Crystal	Symmetry	Case	Method	Remark	Result
Ba2LuPdO6	Fm-3m	-	rev-vdW-DF2	doubtful: it includes the strain energy of another functional's geometry	formation enthalpy -2.42 eV atom⁻¹
ZrNiCdAl	P-6m2	using the ZrNiAuAl cell parameters	PBEsol	-	electronic density of states near the Fermi level (within about 0.2 eV) 0.434 states/eV per atom